DFT results

YScAl2N4 (C2/m), +2.4% biaxial strain in the (010) plane by DFT-PBEsol => low-frequency dielectric constant 40.7
Na5PS (P4/mmm) by DFT-PBEsol (remark: doubtful) => low-frequency dielectric constant 16.1
Mg2Cd2Se3Te (Pm) by SG4 (remark: doubtful) => low-frequency dielectric constant 9.2
Li2CdGeSe2Te2 (C2) by DFT-PBEsol (remark: doubtful) => low-frequency dielectric constant 10.7